Calculated properties

HSE gives amorphous indium gallium zinc oxide (In:Ga:Zn = 1:4:1 in atomic ratio) with interstitial oxygen (O_a–O_b peroxo species when q = 0, r(O_a–Ga) = 1.92, 1.95 Å, r(O_b–Ga) = 2.03 Å, r(O_b–Zn) = 2.06 Å) (remark: a learned potential made the glass; not checked against measurements, and a related check on crystals missed; one site in one model) a transition level above valence band (0/-2) of 2.05 eV.
r²SCAN+rVV10 with PBEsol's Born charges and ε∞ predicts that perovskite BaZrO3 ((110) film at 0% biaxial strain, space group C2/c, pseudocubic axes a ≤ b, single domain at 0 K and fixed strain) (remark: not checked against measurements; its symmetry isn't settled) has a permittivity between fields of ±1 MV/cm (normal to the film) of 50.1, a polarization induced by 1 MV/cm (normal to the film) of 4.35 μC/cm² and an energy density stored at 1 MV/cm (normal to the film) of 2.16 J/cm³.
LAK on r²SCAN geometries gives an O atom (bonded to 1 Ga and 2 Zn; to 2 Ga and 2 Zn without the defect; 3.31 Å from the defect) at interstitial H (charge +1; as a hydroxyl; nearest metals Ga at 2.4 Å, Ga at 2.6 Å, Zn at 2.6 Å, Zn at 2.6 Å and Zn at 2.6 Å) in gallium zinc oxide (amorphous, 1 Ga per 1 Zn) (remark: such values missed their lab check; a learned potential made the glass; includes a lasting rearrangement of the glass) a quadrupole coupling C_Q of ¹⁷O of 3.96 MHz.
scalar-relativistic r²SCAN predicts that the isolated neutral Be–Au diatomic system (lowest unrestricted SCF solution located) has an expectation value of S² (0.15 Å apart) of 3.75, an expectation value of S² (0.2 Å apart) of 3.75, an expectation value of S² (0.25 Å apart) of 3.75, an expectation value of S² (0.3 Å apart) of 0.76, an expectation value of S² (0.35 Å apart) of 0.76 and an expectation value of S² (0.4 Å apart) of 0.76.
RPBE//rev-vdW-DF2 predicts that the surface step MoCl5* + B* → MoCl4* + BCl* on the (111) face of molybdenum (remark: this method puts whole depositions too far uphill) has a reaction energy (each species adsorbed separately) of 0.03 eV.
r²SCAN-D4/SMD//B3LYP-D4 predicts that aqueous Sn–N bond cleavage by HF and H3O⁺ in the Sn(OH)3-NHSn(OH)3 cluster model of an oxidized tin nitride surface (extra explicit H2O: 3, etchant: 1 mol/L, preassociated, pathway: metal binds incoming ligand first) (remark: this method missed its lab check; the change with temperature is unreliable; the metal has fewer neighbors than in many solids, so may react far more easily than its film; the metal may hold too few waters; ωB97M-V's barriers on metals are below measured ones; forms with a further bridge, which can be much lower, were left out) has a log10 of the Eyring rate per bond in s⁻¹ (80 °C, 1 mol/L of preassociated etchant) of 0.5.
HSE06 ΔSCF on r²SCAN+rVV10 geometries predicts that a C atom (in C13H17HfO; bonded to 3 C and Hf; one of 2 alike) of the adsorbed product of the step O-H* + Hf(MeCp)2Me(OMe) → O-Hf(MeCp)2(OMe)* + CH4 on α-cristobalite SiO2(101) with 4.9 single silanols per nm² (coverage 0.61 per nm²) (remark: its lab check passed, but had no case like this; the product may have lower forms) has a core-level C 1s binding energy (from the vacuum level of the adsorbate-free surface, calibrated to one measured line) of 290.36 eV.
scalar-relativistic MP2 gives an isolated pair of neutral B and In atoms (lowest electronic state found, classical scattering by the repulsive part of the potential, by centre-of-mass energy) (remark: not checked against measurements) a momentum-transfer cross section (at 100 eV) of 2.55 Å², a momentum-transfer cross section (at 300 eV) of 1.44 Å², a momentum-transfer cross section (at 1000 eV) of 0.672 Å² and a momentum-transfer cross section (at 3000 eV) of 0.285 Å².
GGA-PBEsol predicts that Al–Y co-doped polar o-phase Hf0.5Zr0.5O2 (Pca2_1) with Al on 3.12% and Y on 3.12% of cation sites, compensated by vacancies on 1.56% of O sites (fully relaxed, one Hf15Zr15AlYO63 SQS, uniform shift-across (SA) switching path through Pbcm, O passing through the cation planes) (remark: not checked against measurements) has a switching barrier of 135.8 meV per formula unit, an energy of the reversed state relative to the start, with the dopants left in place of 0.1 meV per formula unit and a spontaneous polarization (half the charge switched along c) of 69.8 μC/cm².
r²SCAN+rVV10//PBE0-D3(BJ) predicts that the gas-phase reaction SiH3CH2CHCH2 → CH3CHCH2 + SiH2 (remark: not checked against measurements) has a reaction enthalpy at 298 K of 244.2 kJ/mol.
HISS predicts that V_O near the m-HfO2(001)/a-SiO2 interface (2.2 Å into the amorphous SiO2 from interface 1, total charge 0, reaction: among the atoms of Si-Si + HF, a step that breaks Hf-F, O-Si, Si-F, Si-O and Si-H and forms Si-H and Si-F) (remark: one path at one site in one model; a more direct path may be much lower; not checked against measurements) has an energy of the transition state relative to the neutral site alone and HF in the gas of -1.28 eV.
ωB97M-V/SMD//B3LYP-D4 with 12 explicit outer waters predicts that the monoanion [Ru(OH)5(H2O)]⁻ in water solution (octahedral triplet, two unpaired electrons) has a mean total intrinsic atomic orbital charge on the outer waters of -0.43 e.
DD-RSH-CAM gives Ru in an interstitial position (Ru_i) in cassiterite (tin dioxide) (remark: this charge state isn't settled) a distance from the Ru atom to its nearest neighbour, O (charge +6) of 1.87 Å, a distance from the Ru atom to its nearest neighbour, O (charge +4) of 1.93 Å, a distance from the Ru atom to its nearest neighbour, O (charge +3) of 1.95 Å and a distance from the Ru atom to its nearest neighbour, O (charge +2) of 2.03 Å.
HSE06 on r²SCAN+rVV10 geometries predicts that h-BN-like Al0.67Sc0.33N with 8.33% B substitution on the cation sublattice, layers constrained to be planar (wz (0001) in-plane lattice, ε∥ = +2%, 1 SQS, Al28Sc16B4N48) (remark: not checked against measurements) has an energy relative to the wurtzite film of 137.9 meV per formula unit.
scalar-relativistic LDA gives an isolated pair of neutral B and La atoms (lowest electronic state found, relative to the separate atoms) (remark: not checked against measurements) an interaction energy (0.45 Å apart) of 797.5 eV, an interaction energy (0.5 Å apart) of 593.4 eV, an interaction energy (0.6 Å apart) of 339.5 eV, an interaction energy (0.7 Å apart) of 204.5 eV, an interaction energy (0.8 Å apart) of 128.5 eV and an interaction energy (0.9 Å apart) of 81.93 eV.
HSE gives wurtzite AlN with Zn on 12.5% of the cation sites and Ti on 12.5% of the cation sites (stress-free, one quasi-random Al36Zn6Ti6N48 cell, single domain) (remark: the same calculation in r2SCAN+rVV10 missed its lab check) a piezoelectric constant d33 of 8.1 pm/V, a piezoelectric constant d31 of -3.1 pm/V, a piezoelectric constant d15 of -2.3 pm/V and a piezoelectric constant d33,f of a clamped film (along c) of 5.68 pm/V.
r²SCAN-D4/SMD//B3LYP-D4 with no outer waters predicts that the aqueous half-reaction [MoOF5(OH)]²⁻ + H⁺ + e⁻ ⇌ [MoOF5]²⁻ + H2O (remark: the same calculation in ωB97M-V/SMD missed its lab check; the method's mean absolute error on like measurements is 0.26 V) has a standard reduction potential vs SHE of 0.87 V.
BEEF-vdW on rescaled rev-vdW-DF2 geometries gives Ti in place of one Rh atom 5.2 Å below the Rh(110) surface (remark: the same calculation in rev-vdW-DF2 missed its lab check on pure metals) a substitution energy (Ti taken from solid Ti, Rh returned to solid Rh) of -2.46 eV.
RPBE at r²SCAN's lattice gives the Mg-Si pair (MgSi–SiN) in beta-silicon nitride (Cs geometry, charge q = 0) a bond length Si-N (the shortest at the defect) of 1.893 Å.
r²SCAN+rVV10 predicts that a freestanding (100)-oriented brookite (Pbca) TiO2 film 8 cation layers thick (indices in the a, b, c = 9.2, 5.4, 5.1 Å setting, adsorbate-free) (remark: not checked against measurements) has a mean bond length in cation layer 1 (counted from the surface, mean of both faces) of 1.852 Å, a mean bond length in cation layer 2 (counted from the surface, mean of both faces) of 1.940 Å, a mean bond length in cation layer 3 (counted from the surface, mean of both faces) of 1.943 Å and a mean bond length in cation layer 4 (counted from the surface, mean of both faces) of 1.943 Å.
RPBE predicts that the hcp Ti(0001) / L12 Al3Sc(111) junction (listed bottom to top, 4:1 surface-cell match, strain ≤ 0.8%, close-packed rows parallel) (remark: the same calculation in r2SCAN missed its lab check; an idealized interface) has a work of adhesion (between the lower Ti and the upper Al3Sc) of 2.94 J/m².
r²SCAN predicts that an In atom (bonded to 6 O at 2.13 to 2.44 Å) in amorphous In-Ga oxide (In:Ga = 2:1) (defect-free, quenched sample 1) (remark: such values missed their lab check, which had only other elements; a learned potential made the glass) has a quadrupole coupling C_Q of ¹¹⁵In of 190 MHz and a field-gradient asymmetry η of 0.85.
r²SCAN+rVV10 predicts that one V atom on free-standing pristine monolayer 1T-HfSe2 (where it lands) (remark: this method missed its lab check) has a distance from the sheet's mid-plane of 2.34 Å.
GGA-PBEsol gives wurtzite AlN with Mg on 8.33% of the cation sites and Hf on 8.33% of the cation sites ((0001) film at -1% biaxial strain, one quasi-random Al40Mg4Hf4N48 cell) (remark: not checked against measurements) a lattice constant a of 3.148 Å and a lattice constant c of 5.043 Å.
HSE06 ΔSCF on r²SCAN geometries gives C on Al's site next to a vacancy of O in alpha-Al2O3 (R-3c) (charge +3, atom: C with 3 O at 1.29 to 1.30 Å, part of the defect) (remark: such values missed their lab check) a core-level C 1s binding-energy shift (relative to C on Al's site at charge +1) of 0.66 eV.
r²SCAN predicts that an O atom (neighbours Ga at 1.86 Å (which has 4 O), Ga at 1.91 Å (5 O), Ga at 1.98 Å (4 O); 2.23 Å from the defect) at an O vacancy holding one H (charge +1; as H on metal; the missing O was bonded to 3 Ga; nearest metals Ga at 1.8 Å, Ga at 2.0 Å, Ga at 2.3 Å, Zn at 3.2 Å and Ga at 3.3 Å) in amorphous Ga-Zn oxide (Ga:Zn = 2:1) (remark: not checked against measurements; a learned potential made the glass; without the cell's charged background, about 0.2 eV higher per unit of positive charge; with the core hole its sign may differ) has an initial-state O 1s binding-energy shift (relative to its element's mean in the defect-free film) of 0.67 eV and an initial-state O 1s binding-energy shift (relative to the same atom without the defect) of 0.80 eV.
r²SCAN+rVV10 predicts that adsorbed HCOOH on a hydroxylated monoclinic HfO2(-111) slab with 2.3 terminal OH, 2.3 bridging OH and 2.3 H2O per square nanometre (molecular adsorption, coverage 0.76 nm⁻²) (remark: at best metastable, as a reacted form is lower in r2SCAN+rVV10) has a deformation energy of the surface of 0.59 eV, a deformation energy of the adsorbate of 0.52 eV, an interaction energy of the deformed adsorbate and surface of -2.43 eV, a nonlocal dispersion term of the adsorption energy of -0.26 eV, a zero-point energy change on adsorption of 0.00 eV and a highest harmonic wavenumber of the adsorbate of 3060 cm-1.
CCSD(T)//ωB97X-D3(BJ) gives the gas-phase dissociation SiMe(OMe) → Si(OMe) + CH3 (remark: not checked against measurements) a bond dissociation energy at 0 K of 3.14 eV.
PBE0-D3(BJ)/SMD//B3LYP-D4 gives the aqueous cleavage of the B-O bond of B(OH)2-OB(OH)2 (a cluster model of B2O3) by OH⁻ (3 further explicit waters, etchant at 1 mol/L, associative path) (remark: this method missed its lab check; the change with temperature is unreliable) a log10 of the Eyring rate per bond in s⁻¹ (80 °C, 1 mol/L of etchant) of 6.5.
r²SCAN predicts that the H-N pair (H_i–N_i) in gallium nitride (GaN) (charge +1, C1 symmetry, local vibrational mode: the 4th highest of 7, a bend or wag of H across its bond to N) has an isotope shift of the harmonic wavenumber (D in place of the defect's H) of -300.6 cm-1, a harmonic H/D wavenumber ratio (D in place of the defect's H) of 1.367 and an isotope shift of the harmonic wavenumber (¹⁵N in place of ¹⁴N at the defect's N) of -1.4 cm-1.
PBE0-D3(BJ)//ωB97X-D3(BJ) predicts that the gas-phase dissociative electron attachment e⁻ + AlH2(SiH3) → AlH(SiH3) + H⁻ (remark: not checked against measurements) has a thermochemical threshold energy at 0 K of 2.70 eV.
HSE predicts that Lu,Ta-codoped polar orthorhombic ZrO2 (Pca2₁) with 12.5% Lu and 12.5% Ta on the cation sites (fully relaxed, single Zr24Lu4Ta4O64 SQS) (remark: not checked against measurements) has a calculated band gap (counting any defect levels) of 5.24 eV.